First-principles data

| Crystal | Symmetry | Case | experimental value | Method | Remark | Mean electron effective mass [m_e] |
|---|---|---|---|---|---|---|
| Si2CN4 | Aea2 | -1.5% biaxial strain in the (010) plane | - | r²SCAN | - | 0.99 |
| weberite-type NbLa3O7 | Pnma | -2.4% biaxial strain in the (100) plane | - | HISS | doubtful | 1.74 |
| W2Mo2S7Te | P3m1 | +1.6% uniaxial strain along [11-20] | - | HSE06+D3 | - | 0.38 |
| rhombohedral BiAlO3 | R3c | -2.4% uniaxial strain along [11-20] | - | r²SCAN | - | 0.36 |
| AlGaInP3 | P3m1 | - | - | r²SCAN | - | 0.14 |
| Al3In4P6Sb | R3m | on the lattice of In4Ga3P6Sb | - | GGA-PBEsol | - | 0.10 |
| Pb2BaTe3 | P-3m1 | +1% biaxial strain in the (0001) plane | - | GGA-PBEsol | - | 0.17 |
| Sr3PbS4 | P4/mmm | - | - | LDA | - | 0.19 |
| Al2In2STe3 | P3m1 | -1% biaxial strain in the (0001) plane | - | r²SCAN+D3(BJ) | - | 0.21 |
| Sr2HFBr2 | P-4m2 | - | - | GGA-PBEsol | - | 0.45 |
| GaInSc2O6 | R3 | +0.75% uniaxial strain along [11-20] | - | r²SCAN | - | 0.43 |
| monoclinic AgCNS | - | - | - | GGA-PBEsol | doubtful: it relaxed to a cell whose proportions differ from the given one's by over 8% | 0.57 |
| C7H8S | P2_1 | +3.6% biaxial strain in the (010) plane | - | SCC-DFTB+LJ (tight binding) | doubtful | 7.48 |
| RhLiCs2F6 | P-3m1 | - | - | EV93 | doubtful | 7.43 |
| TiBi2SrO6 | R3 | - | - | SCAN | doubtful | 1.69 |
| C48H20I4 | P-1 | - | - | optB86b-vdW | doubtful | 3.08 |
| ZnCdMg2Te4 | Cm | -1.5% uniaxial strain along [001], other dimensions held | - | GLLB-SC | - | 0.18 |
| Ga2AlN3 | Cmc2_1 | -4.5% uniaxial strain along [001], other dimensions held | - | GGA-PBEsol | - | 0.25 |
| tetragonal WO3 | P4/nmm | +6.75% shear strain between [100] and [001] | unstrained WO3 (P21/c): electron mass = 0.9 m_e (298 K, approximate value) | r²SCAN | doubtful | 0.27 |
| CaK2H4 | I4/mmm | - | - | GGA-PBEsol | - | 0.92 |
| ZrGeO4 | I4_1/amd | - | - | GGA-PBEsol | - | 0.57 |
| HgZnRb2F6 | Fm-3m | - | - | WC | - | 0.42 |
| C8H6N2S6 | P2_1/c | at 2 GPa | - | mTASK | - | 0.51 |
| scheelite-type TcKO4 | - | -1.6% biaxial strain in the (001) plane | - | GGA-PBEsol | - | 2.49 |